{"compound": "amorphous indium gallium zinc oxide with an atomic ratio of In:Ga:Zn = 4:2:3", "system": "O vacancy (charge +1; the missing O was bonded to 2 In and 1 Zn; nearest metals In at 2.0 Å, Zn at 2.1 Å, In at 2.2 Å, Ga at 3.5 Å and In at 3.5 Å)", "method": "HSE06 on r²SCAN geometries", "remark": "not checked against measurements; a learned potential made the glass; it may ionize in a larger cell; this form is never the stable one in HSE06", "second-moment width √M2 of the full In, Ga and H ESR hyperfine envelope [mT]": 381.0, "residual In, Ga and H hyperfine-induced ESR width without the dominant nucleus (SD of the full spectrum about its centre) [mT]": 122.9, "spin delocalization (participation ratio, fraction of the ~170-atom cell)": 0.048}
{"compound": "amorphous indium gallium zinc oxide with an atomic ratio of In:Ga:Zn = 3:1:1", "system": "interstitial H (charge 0; as H on metal; nearest metals Zn at 1.7 Å, In at 1.9 Å, In at 3.4 Å, In at 3.5 Å and Zn at 3.6 Å)", "method": "DFT (r2SCAN)", "remark": "not checked against measurements; a learned potential made the glass; the structure isn't a minimum in HSE06; this form is never the stable one in HSE06", "second-moment width √M2 of the full In, Ga and H ESR hyperfine envelope [mT]": 14.5, "residual In, Ga and H hyperfine-induced ESR width without the dominant nucleus (SD of the full spectrum about its centre) [mT]": 12.8, "spin delocalization (participation ratio, fraction of the ~170-atom cell)": 0.055}
{"compound": "amorphous In-Ga-Zn oxide (In:Ga:Zn = 1:1:2)", "system": "O vacancy holding one H (charge 0; as H on metal; the missing O was bonded to 2 Ga and 1 Zn; nearest metals Ga at 1.9 Å, Zn at 2.5 Å, Ga at 2.7 Å, Zn at 3.1 Å and Zn at 3.2 Å)", "method": "HSE06 on r²SCAN geometries", "remark": "not checked against measurements; a learned potential made the glass; this form is never the stable one in HSE06", "second-moment width √M2 of the full In, Ga and H ESR hyperfine envelope [mT]": 84.7, "residual In, Ga and H hyperfine-induced ESR width without the dominant nucleus (SD of the full spectrum about its centre) [mT]": 5.5, "spin delocalization (participation ratio, fraction of the ~160-atom cell)": 0.026}
{"compound": "a-InZnO (In:Zn = 2:1)", "system": "O vacancy holding two H (charge +1; as two H on metals; the missing O was bonded to 3 In and 1 Zn; nearest metals In at 2.2 Å, In at 2.2 Å, In at 2.5 Å, Zn at 2.6 Å and In at 3.3 Å)", "method": "LAK on r²SCAN geometries", "remark": "not checked against measurements; a learned potential made the glass; the structure isn't a minimum in HSE06; this form is never the stable one in HSE06", "second-moment width √M2 of the full In, Ga and H ESR hyperfine envelope [mT]": 20.7, "residual In, Ga and H hyperfine-induced ESR width without the dominant nucleus (SD of the full spectrum about its centre) [mT]": 15.5, "spin delocalization (participation ratio, fraction of the ~170-atom cell)": 0.046}
{"compound": "a-InZnO (In:Zn = 1:3)", "system": "interstitial H (charge 0; as H on metal; nearest metals Zn at 1.7 Å, Zn at 2.1 Å, Zn at 2.8 Å, Zn at 3.0 Å and Zn at 3.1 Å)", "method": "LAK on r²SCAN geometries", "remark": "not checked against measurements; a learned potential made the glass; the structure isn't a minimum in HSE06; this form is never the stable one in HSE06", "second-moment width √M2 of the full In, Ga and H ESR hyperfine envelope [mT]": 16.3, "residual In, Ga and H hyperfine-induced ESR width without the dominant nucleus (SD of the full spectrum about its centre) [mT]": 4.8, "spin delocalization (participation ratio, fraction of the ~150-atom cell)": 0.045}
{"compound": "a-InZnO (In:Zn = 5:1)", "system": "O vacancy (charge +1; the missing O was bonded to 3 In and 1 Zn; nearest metals In at 1.7 Å, Zn at 2.4 Å, In at 2.7 Å, In at 2.9 Å and In at 2.9 Å)", "method": "HSE06 on r²SCAN geometries", "remark": "not checked against measurements; a learned potential made the glass; it may ionize in a larger cell; this form is never the stable one in HSE06", "second-moment width √M2 of the full In, Ga and H ESR hyperfine envelope [mT]": 444.6, "residual In, Ga and H hyperfine-induced ESR width without the dominant nucleus (SD of the full spectrum about its centre) [mT]": 52.7, "spin delocalization (participation ratio, fraction of the ~170-atom cell)": 0.048}
{"compound": "amorphous In-Ga-Zn oxide (In:Ga:Zn = 5:1:6)", "system": "O vacancy (charge +1; the missing O was bonded to 2 In and 2 Zn; nearest metals In at 1.7 Å, In at 2.1 Å, Zn at 2.4 Å, Zn at 2.7 Å and Zn at 2.9 Å)", "method": "LAK on r²SCAN geometries", "remark": "not checked against measurements; a learned potential made the glass; it may ionize in a larger cell; this form is never the stable one in HSE06", "second-moment width √M2 of the full In, Ga and H ESR hyperfine envelope [mT]": 342.4, "residual In, Ga and H hyperfine-induced ESR width without the dominant nucleus (SD of the full spectrum about its centre) [mT]": 67.1, "spin delocalization (participation ratio, fraction of the ~160-atom cell)": 0.054}
{"compound": "amorphous Ga-Zn oxide (Ga:Zn = 1:1)", "system": "O vacancy (charge +1; the missing O was bonded to 2 Ga and 1 Zn; nearest metals Ga at 1.9 Å, Zn at 2.2 Å, Ga at 2.9 Å, Ga at 3.0 Å and Ga at 3.6 Å)", "method": "DFT (r2SCAN)", "remark": "not checked against measurements; a learned potential made the glass; this form is never the stable one in HSE06", "second-moment width √M2 of the full In, Ga and H ESR hyperfine envelope [mT]": 29.7, "residual In, Ga and H hyperfine-induced ESR width without the dominant nucleus (SD of the full spectrum about its centre) [mT]": 1.5, "spin delocalization (participation ratio, fraction of the ~160-atom cell)": 0.045}
{"compound": "amorphous indium gallium zinc oxide with an atomic ratio of In:Ga:Zn = 1:3:2", "system": "O vacancy (charge +1; the missing O was bonded to 1 In and 2 Zn; nearest metals In at 2.0 Å, Zn at 2.0 Å, Zn at 2.5 Å, In at 3.4 Å and In at 3.4 Å)", "method": "LAK on r²SCAN geometries", "remark": "not checked against measurements; a learned potential made the glass; this form is never the stable one in HSE06", "second-moment width √M2 of the full In, Ga and H ESR hyperfine envelope [mT]": 322.4, "residual In, Ga and H hyperfine-induced ESR width without the dominant nucleus (SD of the full spectrum about its centre) [mT]": 7.5, "spin delocalization (participation ratio, fraction of the ~170-atom cell)": 0.046}
{"compound": "amorphous In-Ga-Zn oxide (In:Ga:Zn = 1:2:1)", "system": "O vacancy holding one H (charge 0; with one electron trapped on metals)", "method": "LAK on r²SCAN geometries", "remark": "not checked against measurements; a learned potential made the glass; such forms are almost never the stable ones; some sites may ionize in a larger cell", "σ of the entire EPR pattern (In, Ga and H hfs), avg. of 13 sites [mT]": 372.4, "narrowest overall EPR linewidth (standard deviation) from In, Ga and H hyperfine interactions across 13 sites [mT]": 59.8, "greatest overall electron spin resonance rms line width due to In, Ga and H hyperfine structure among 13 sites [mT]": 883.3, "1σ spread among 13 sites in the standard deviation of the whole electron spin resonance pattern due to indium, gallium and hydrogen hyperfine splittings [mT]": 279.8}
{"compound": "a-InGaO (In:Ga = 1:2)", "system": "O vacancy (charge +1; the missing O was bonded to 2 In and 1 Ga; nearest metals Ga at 1.9 Å, In at 2.1 Å, In at 2.7 Å, Ga at 3.5 Å and Ga at 3.5 Å)", "method": "DFT (r2SCAN)", "remark": "not checked against measurements; a learned potential made the glass; this form is never the stable one in HSE06", "second-moment width √M2 of the full In, Ga and H ESR hyperfine envelope [mT]": 157.1, "residual In, Ga and H hyperfine-induced ESR width without the dominant nucleus (SD of the full spectrum about its centre) [mT]": 50.7, "spin delocalization (participation ratio, fraction of the ~180-atom cell)": 0.043}
{"compound": "a-InGaO (In:Ga = 1:5)", "system": "O vacancy (charge +1; the missing O was bonded to 1 In and 2 Ga; nearest metals Ga at 1.8 Å, Ga at 2.0 Å, In at 2.1 Å, Ga at 3.6 Å and Ga at 3.6 Å)", "method": "HSE06 on r²SCAN geometries", "remark": "not checked against measurements; a learned potential made the glass; this form is never the stable one in HSE06", "second-moment width √M2 of the full In, Ga and H ESR hyperfine envelope [mT]": 92.8, "residual In, Ga and H hyperfine-induced ESR width without the dominant nucleus (SD of the full spectrum about its centre) [mT]": 57.5, "spin delocalization (participation ratio, fraction of the ~180-atom cell)": 0.037}